Formula  Theory  Surface energy [J/m²]  Clearing potential [eV]  Mean surface stress [N/m]  Distance to a phase boundary [eV]
B in Si(001) (strain +3%, Δμ_H = −0.11 eV)  Ours   (r2SCAN)  0.394  -1.08  0.143  0.10